Simulation summary

We ran r2SCAN+rVV10 on InTeSe (space group P21/c) and found that its average volume per atom is 30.7 Å³ per atom.